According to DFT-PBEsol, Ca3InTe4 (Pm-3m) has a rigidity modulus of 22 GPa and an elastic modulus (E) of 56 GPa.
According to DFT-r2SCAN, the Pt7Sn3 (0 0 1) surface (C2/m) has a surface energy per unit area of 1.1 J/m^2.